{"compound": "intermetallic Pd2CuAl4", "space_group": "P4/mmm", "method": "r2SCAN meta-GGA", "G [GPa]": 52.8, "elastic modulus (E) [GPa]": 141, "Poisson's ratio": 0.33, "mass density [g cm⁻³]": 6.03, "bulk modulus [GPa]": 138, "universal anisotropy index (5G_V/GR + KV/KR − 6)": 1.3}
{"compound": "iridium zinc germanide (Ir6Zn5Ge)", "space_group": "Cmmm", "method": "r2SCAN meta-GGA", "G [GPa]": 100, "elastic modulus (E) [GPa]": 263, "Poisson's ratio": 0.31, "mass density [g cm⁻³]": 15.8, "bulk modulus [GPa]": 236, "universal anisotropy index (5G_V/GR + KV/KR − 6)": 0.25}
{"compound": "intermetallic Nb3Mo2Fe", "space_group": "Cmmm", "method": "r2SCAN meta-GGA", "G [GPa]": 68.7, "elastic modulus (E) [GPa]": 185, "Poisson's ratio": 0.35, "mass density [g cm⁻³]": 9.04, "bulk modulus [GPa]": 199, "universal anisotropy index (5G_V/GR + KV/KR − 6)": 0.76}
{"compound": "ZrVSi2O7", "space_group": "C2", "method": "r2SCAN+U", "G [GPa]": 73.6, "elastic modulus (E) [GPa]": 191, "Poisson's ratio": 0.30, "mass density [g cm⁻³]": 3.99, "bulk modulus [GPa]": 156, "universal anisotropy index (5G_V/GR + KV/KR − 6)": 0.77}
{"compound": "yttrium tantalum oxide (YTa7O19)", "space_group": "P-6c2", "method": "r2SCAN meta-GGA", "G [GPa]": 56.7, "elastic modulus (E) [GPa]": 156, "Poisson's ratio": 0.37, "mass density [g cm⁻³]": 8.29, "bulk modulus [GPa]": 201, "universal anisotropy index (5G_V/GR + KV/KR − 6)": 3.2}
{"compound": "MgFeP4O12", "space_group": "C2/c", "method": "r2SCAN+U", "G [GPa]": 42.7, "elastic modulus (E) [GPa]": 106, "Poisson's ratio": 0.24, "mass density [g cm⁻³]": 3.05, "bulk modulus [GPa]": 66.9, "universal anisotropy index (5G_V/GR + KV/KR − 6)": 0.65}
{"compound": "yttrium aluminum sulfide (Y2AlS)", "space_group": "Cmcm", "method": "r2SCAN meta-GGA", "G [GPa]": 33.2, "elastic modulus (E) [GPa]": 86.7, "Poisson's ratio": 0.30, "mass density [g cm⁻³]": 4.26, "bulk modulus [GPa]": 67.3, "universal anisotropy index (5G_V/GR + KV/KR − 6)": 10}
{"compound": "CaBi3S6", "space_group": "P21/m", "method": "r2SCAN+rVV10", "G [GPa]": 16.0, "elastic modulus (E) [GPa]": 42.8, "Poisson's ratio": 0.34, "mass density [g cm⁻³]": 5.69, "bulk modulus [GPa]": 43.0, "universal anisotropy index (5G_V/GR + KV/KR − 6)": 1.5}
{"compound": "lanthanum rhodium carbide (La3RhC4)", "space_group": "C2/m", "method": "r2SCAN meta-GGA", "G [GPa]": 30.6, "elastic modulus (E) [GPa]": 83.1, "Poisson's ratio": 0.36, "mass density [g cm⁻³]": 6.60, "bulk modulus [GPa]": 95.4, "universal anisotropy index (5G_V/GR + KV/KR − 6)": 7.3}
{"compound": "YZr2Cu4Si4", "space_group": "Immm", "method": "r2SCAN meta-GGA", "G [GPa]": 82.5, "elastic modulus (E) [GPa]": 207, "Poisson's ratio": 0.25, "mass density [g cm⁻³]": 6.23, "bulk modulus [GPa]": 140, "universal anisotropy index (5G_V/GR + KV/KR − 6)": 0.43}
{"compound": "La2RhPt3Al4", "space_group": "P-4m2", "method": "r2SCAN meta-GGA", "G [GPa]": 34.3, "elastic modulus (E) [GPa]": 94.4, "Poisson's ratio": 0.38, "mass density [g cm⁻³]": 9.27, "bulk modulus [GPa]": 127, "universal anisotropy index (5G_V/GR + KV/KR − 6)": 0.38}
{"compound": "Y3Au2Zn2Si4", "space_group": "Immm", "method": "r2SCAN meta-GGA", "G [GPa]": 58.1, "elastic modulus (E) [GPa]": 147, "Poisson's ratio": 0.27, "mass density [g cm⁻³]": 7.15, "bulk modulus [GPa]": 103, "universal anisotropy index (5G_V/GR + KV/KR − 6)": 0.10}
{"compound": "SbTe2", "space_group": "Cmce", "method": "r2SCAN+rVV10", "G [GPa]": 12.3, "elastic modulus (E) [GPa]": 33.6, "Poisson's ratio": 0.37, "mass density [g cm⁻³]": 6.63, "bulk modulus [GPa]": 38.8, "universal anisotropy index (5G_V/GR + KV/KR − 6)": 1.8}
{"compound": "intermetallic MgWIr2", "space_group": "P4/mmm", "method": "r2SCAN meta-GGA", "G [GPa]": 131, "elastic modulus (E) [GPa]": 325, "Poisson's ratio": 0.24, "mass density [g cm⁻³]": 16.4, "bulk modulus [GPa]": 205, "universal anisotropy index (5G_V/GR + KV/KR − 6)": 0.53}
{"compound": "ZnAlON", "space_group": "Pca2_1", "method": "r2SCAN meta-GGA", "G [GPa]": 82.1, "elastic modulus (E) [GPa]": 213, "Poisson's ratio": 0.30, "mass density [g cm⁻³]": 4.61, "bulk modulus [GPa]": 177, "universal anisotropy index (5G_V/GR + KV/KR − 6)": 0.14}
{"compound": "vanadium gallium carbide (V2GaC)", "space_group": "R-3m", "method": "r2SCAN meta-GGA", "G [GPa]": 97.2, "elastic modulus (E) [GPa]": 244, "Poisson's ratio": 0.26, "mass density [g cm⁻³]": 6.38, "bulk modulus [GPa]": 167, "universal anisotropy index (5G_V/GR + KV/KR − 6)": 0.39, "measured": "V2GaC (P63/mmc): density 6.39 g/cm³ (theoretical density from lattice parameters)"}
{"compound": "niobium cobalt boride (NbCo4B2)", "space_group": "Cmmm", "method": "r2SCAN meta-GGA", "G [GPa]": 147, "elastic modulus (E) [GPa]": 370, "Poisson's ratio": 0.26, "mass density [g cm⁻³]": 8.36, "bulk modulus [GPa]": 256, "universal anisotropy index (5G_V/GR + KV/KR − 6)": 0.59}
{"compound": "C15H9BF2O3", "space_group": "P-1", "method": "r2SCAN+rVV10", "G [GPa]": 5.8, "elastic modulus (E) [GPa]": 15.1, "Poisson's ratio": 0.31, "mass density [g cm⁻³]": 1.63, "bulk modulus [GPa]": 12.2, "universal anisotropy index (5G_V/GR + KV/KR − 6)": 6.9}
{"compound": "intermetallic Y5Al4", "space_group": "C2/m", "method": "r2SCAN meta-GGA", "G [GPa]": 37.0, "elastic modulus (E) [GPa]": 92.1, "Poisson's ratio": 0.24, "mass density [g cm⁻³]": 3.89, "bulk modulus [GPa]": 59.0, "universal anisotropy index (5G_V/GR + KV/KR − 6)": 1.0}
{"compound": "intermetallic Ho6Zn23", "space_group": "Fm-3m", "method": "r2SCAN meta-GGA", "G [GPa]": 49.5, "elastic modulus (E) [GPa]": 125, "Poisson's ratio": 0.26, "mass density [g cm⁻³]": 8.48, "bulk modulus [GPa]": 87.4, "universal anisotropy index (5G_V/GR + KV/KR − 6)": 0.31}
{"compound": "intermetallic ScAu2", "space_group": "I4/mmm", "method": "r2SCAN meta-GGA", "G [GPa]": 51.8, "elastic modulus (E) [GPa]": 137, "Poisson's ratio": 0.33, "mass density [g cm⁻³]": 13.3, "bulk modulus [GPa]": 131, "universal anisotropy index (5G_V/GR + KV/KR − 6)": 1.3}
{"compound": "GdPd2Al3", "space_group": "P6/mmm", "method": "r2SCAN meta-GGA", "G [GPa]": 68.2, "elastic modulus (E) [GPa]": 172, "Poisson's ratio": 0.26, "mass density [g cm⁻³]": 7.08, "bulk modulus [GPa]": 121, "universal anisotropy index (5G_V/GR + KV/KR − 6)": 0.04}
{"compound": "intermetallic Ti4Ta4Mo3", "space_group": "C2/m", "method": "r2SCAN meta-GGA", "G [GPa]": 62.8, "elastic modulus (E) [GPa]": 169, "Poisson's ratio": 0.34, "mass density [g cm⁻³]": 10.7, "bulk modulus [GPa]": 180, "universal anisotropy index (5G_V/GR + KV/KR − 6)": 0.27}
{"compound": "Nb2BS", "space_group": "P6_3/mmc", "method": "r2SCAN meta-GGA", "G [GPa]": 126, "elastic modulus (E) [GPa]": 309, "Poisson's ratio": 0.23, "mass density [g cm⁻³]": 6.68, "bulk modulus [GPa]": 191, "universal anisotropy index (5G_V/GR + KV/KR − 6)": 0.14}